First-principles data

Q: What does r2SCAN meta-GGA give for HfPd₄Zn₅(110) surface [P4/mmm] (slab thickness = 4.4 Å)?
A: The γ_surf is 1.40 J m-2.

Q: What does PET-OMat-S (machine-learned potential) give for Sc₃Rh₂PdGa₃(101̄0) surface [P6̄2m] (slab thickness = 6.2 Å)?
A: The γ_surf is 1.53 J m-2.

Task: estimate the HSE06 hybrid DFT result for the (010) surface of AgBi2O3F [P21/m] (7.1 Å film).
Answer: γ_surf 0.24 J m-2

Task: estimate the HSE06 hybrid DFT result for AgInZrTe₃(010) surface [P2₁/m] (slab thickness = 4.1 Å) (remark: doubtful: it includes the strain energy of another functional's geometry).
Answer: γ_surf 0.21 J m-2